Computed values

Q: What does DFT (r2SCAN) give for the (10-10) surface of Na2CaTi3W3FeCo5As9 in P31m (no spin)?
A: The surface energy σ is 1.6 J m-2.

Q: What does DFT (r2SCAN) give for the (112) surface of Ta2Nb4PtAl in Pmmm?
A: The surface energy σ is 2.4 J m-2.

Q: What does DFT (r2SCAN) give for a (10-11)-oriented surface of Ta2NiAl3 in No. 166 (NM calculation)?
A: The surface energy σ is 2.3 J m-2.

Task: estimate the r2SCAN+rVV10 result for a (401)-oriented surface of CuI in No. 12.
Answer: surface energy σ 0.1 J m-2

Q: What does DFT (r2SCAN) give for the (331) surface of half-Heusler HfNiSn in F-43m (no spin) (remark: may be polar)?
A: The surface energy σ is 2.2 J m-2.

Q: What does DFT (r2SCAN) give for a (20-21)-oriented surface of Hf2IrAl3 in No. 194?
A: The surface energy σ is 1.9 J m-2.

Task: estimate the DFT (r2SCAN) result for a (100)-oriented surface of ordered Hg0.5Zn0.5I2 in No. 110.
Answer: surface energy σ 0.1 J m-2

Task: estimate the DFT (r2SCAN) result for the (001) surface of Ba2Cd(BO3)2 in Ccce.
Answer: surface energy σ 0.3 J m-2

Q: What does r2SCAN+rVV10 give for a (111)-oriented surface of NaLiCa4Sb2O2 in No. 139?
A: The surface energy σ is 1.1 J m-2.

Task: estimate the DFT (r2SCAN) result for a (101)-oriented surface of FeCoGe2 in No. 4.
Answer: surface energy σ 1.1 J m-2

Q: What does DFT (r2SCAN) give for a (11-22)-oriented surface of W2ReC3 in No. 187?
A: The surface energy σ is 4.0 J m-2.

Q: What does DFT (r2SCAN) give for a (110)-oriented surface of MnGeO4 in No. 13?
A: The surface energy σ is 1.2 J m-2.

Task: estimate the DFT (r2SCAN) result for the (113) surface of TaMo3 in P4/mmm.
Answer: surface energy σ 3.3 J m-2

Q: What does DFT (r2SCAN) give for a (001)-oriented surface of Cs5SiBiAs2 in No. 62?
A: The surface energy σ is 0.2 J m-2.

Task: estimate the DFT (r2SCAN) result for the (103) surface of ThSnNSeI in P4/nmm.
Answer: surface energy σ 0.4 J m-2

Q: What does r2SCAN+rVV10 give for a (101)-oriented surface of RbGaSb4 in No. 62?
A: The surface energy σ is 0.6 J m-2.

Task: estimate the r2SCAN+rVV10 result for the (01-18) surface of TlSbTe2 in R-3m.
Answer: surface energy σ 0.3 J m-2

Q: What does DFT (r2SCAN) give for a (0001)-oriented surface of Mg2BeB3CN in No. 156?
A: The surface energy σ is 0.9 J m-2.

Task: estimate the r2SCAN+U+rVV10 result for a (213)-oriented surface of CuNOF4 in No. 108.
Answer: surface energy σ 0.3 J m-2

Q: What does r2SCAN+rVV10 give for a (013)-oriented surface of WTc2H in No. 71?
A: The surface energy σ is 2.7 J m-2.

Q: What does DFT (r2SCAN) give for a (111)-oriented surface of CsVN2 in No. 227 (remark: may be polar)?
A: The surface energy σ is 1.1 J m-2.

Q: What does DFT (r2SCAN) give for a (001)-oriented surface of BaSr3OTe3 in No. 129?
A: The surface energy σ is 0.2 J m-2.

Q: What does r2SCAN+U give for a (111)-oriented surface of CrNbO4 in No. 60?
A: The surface energy σ is 1.3 J m-2.

Task: estimate the DFT (r2SCAN) result for a (221)-oriented surface of cubic perovskite CaNiH3 (NM calculation).
Answer: surface energy σ 1.1 J m-2

Q: What does r2SCAN+rVV10 give for a (0001)-oriented surface of CoRhSe3 in No. 148 (NM calculation)?
A: The surface energy σ is 0.6 J m-2.

Q: What does DFT (r2SCAN) give for the (10-13) surface of Cs7Ag4 in P3 (remark: perhaps lowered by a distortion)?
A: The surface energy σ is 0.1 J m-2.

Q: What does DFT (PBEsol) give for a (10-11)-oriented surface of Cr3CoBe3B2 in No. 189?
A: The surface energy σ is 3.4 J m-2.

Q: What does DFT (r2SCAN) give for the (112) surface of MgCdI4 in I-4?
A: The surface energy σ is 0.1 J m-2.

Task: estimate the DFT (r2SCAN) result for a (021)-oriented surface of SnAs2 in No. 58.
Answer: surface energy σ 0.3 J m-2

Task: estimate the DFT (r2SCAN) result for a (101)-oriented surface of CdIn2Sn in No. 123.
Answer: surface energy σ 0.3 J m-2

Q: What does DFT (r2SCAN) give for a (1-10)-oriented surface of Ca4LaBiTa2O12 in No. 1?
A: The surface energy σ is 1.2 J m-2.

Task: estimate the r2SCAN+rVV10 result for a (010)-oriented surface of Tl2SrSb4Si4O20 in No. 7 (alternative slab cut) (remark: may be polar).
Answer: surface energy σ 1.3 J m-2